Simulation summary

diamond cubic silicon, complex of a C interstitial and Au at a substitutional site, N↑ − N↓ equivalent to 2 μB at q = +1 and 1 μB at q = 0 by DD-r2SCAN (remark: the same atoms are lower as another defect; the spin is unsure; the carrier changes its orbital on the way; such barriers missed their lab check, and real ones can be far lower) -> Marcus capture barrier (hole capture at charge 0) 0.01 eV
monoclinic HfO2 (space group P21/c), Ta on Hf's site next to interstitial H, net spin 0 μB at charge 0 and 1 μB at charge -1 by DD-r2SCAN (remark: such barriers missed their lab check, and real ones can be far lower) -> Marcus capture barrier (electron capture at charge 0) 0.02 eV
wurtzite GaN (space group P63mc), S on N's site next to a vacancy of N, net spin 0 μB at charge +2 and 1 μB at charge +1 by HSE06 (remark: the pair isn't bound at some charges; such barriers missed their lab check, and real ones can be far lower) -> Marcus capture barrier (electron capture at charge +2) 0.00 eV, classical capture barrier from the configuration-coordinate curves (hole capture at charge +1) 1.03 eV, Marcus capture barrier (hole capture at charge +1) 0.92 eV
wurtzite AlN (space group P63mc), Ca on Al's site next to a vacancy of N, net spin 0 μB at charge +2 and 1 μB at charge +1 by HISS (remark: such barriers missed their lab check, and real ones can be far lower) -> Marcus capture barrier (electron capture at charge +2) 2.36 eV, classical capture barrier from the configuration-coordinate curves (hole capture at charge +1) 0.12 eV, Marcus capture barrier (hole capture at charge +1) 0.09 eV
beta-Ga2O3 (space group C2/m), Ti on Ga's site next to a vacancy of O, on the Ga site with 6 O neighbours at a mean 2.00 Å and the O site with 3 Ga neighbours at a mean 1.87 Å, net spin 1 μB at charge +2 and 0 μB at charge +1, in a metastable form at charge +2 by HSE06 (remark: one charge is never the lowest (negative U); the pair isn't bound at some charges; such barriers missed their lab check, and real ones can be far lower) -> Marcus capture barrier (electron capture at charge +2) 0.28 eV
magnesium oxide (space group #225), Sn dopant on a Mg site, N↑ − N↓ equivalent to 0 μB at q = +2 and 1 μB at q = +1 by DD-r2SCAN (remark: one charge is never the lowest (negative U); such barriers missed their lab check, and real ones can be far lower) -> Marcus capture barrier (electron capture at charge +2) 0.11 eV
zinc-blende CdTe (space group F-43m), Tc on Cd's site, net spin 4 μB at charge +1 and 5 μB at charge 0 by HSE06 (remark: the spin is unsure; from an extrapolated curve; such barriers missed their lab check, and real ones can be far lower) -> Marcus capture barrier (electron capture at charge +1) 0.97 eV, classical capture barrier from the configuration-coordinate curves (hole capture at charge 0) 0.00 eV, Marcus capture barrier (hole capture at charge 0) 0.01 eV
C-type yttrium oxide, vacancy on the Y sublattice, yttrium site having 6 oxygen neighbours, mean distance 2.28 Å, excess of spin-up over spin-down worth 1 μB at charge -2 and 0 μB at charge -3 by HISS (remark: one charge is never the lowest (negative U); the host also self-traps holes; such barriers missed their lab check, and real ones can be far lower) -> Marcus capture barrier (hole capture at charge -3) 0.11 eV
bixbyite indium oxide (space group #206), Se dopant on an O site, N↑ − N↓ equivalent to 1 μB at q = +1 and 0 μB at q = 0 by HISS (remark: one charge is never the lowest (negative U); the host also self-traps holes; such barriers missed their lab check, and real ones can be far lower) -> Marcus capture barrier (hole capture at charge 0) 0.04 eV
monoclinic ZrO2 (space group P21/c), Be on Zr's site, net spin 0 μB at charge 0 and 1 μB at charge -1, in a metastable form at charge 0 by HSE06 (remark: it has rearranged away from the named sites; the same atoms are lower as another defect; one charge is never the lowest (negative U); the host also self-traps holes; from an extrapolated curve; such barriers missed their lab check, and real ones can be far lower) -> Marcus capture barrier (hole capture at charge -1) 0.32 eV
β-silicon nitride, complex of Si on the N site and a B dopant on a Si site, nitrogen site having 3 silicon neighbours, mean distance 1.73 Å, excess of spin-up over spin-down worth 0 μB at charge 0 and 1 μB at charge -1 by HSE06 (remark: the same atoms are lower as another defect; one charge is never the lowest (negative U); other motions may carry the capture; such barriers missed their lab check, and real ones can be far lower) -> Marcus capture barrier (hole capture at charge -1) 1.75 eV
zincite (zinc oxide), P dopant on an O site, N↑ − N↓ equivalent to 1 μB at q = +4 and 0 μB at q = +3 by DD-r2SCAN (remark: it has rearranged away from the named sites; one charge is never the lowest (negative U); the same atoms are lower as another defect; an unsure charge correction; one vibration describes it poorly; such barriers missed their lab check, and real ones can be far lower) -> Marcus capture barrier (electron capture at charge +4) 0.14 eV, classical capture barrier from the configuration-coordinate curves (hole capture at charge +3) 0.02 eV, Marcus capture barrier (hole capture at charge +3) 0.01 eV
alpha-quartz silica, complex of a P dopant on a Si site and a C dopant on an O site, N↑ − N↓ equivalent to 2 μB at q = +1 and 1 μB at q = 0 by DD-r2SCAN (remark: such barriers missed their lab check, and real ones can be far lower) -> Marcus capture barrier (hole capture at charge 0) 2.43 eV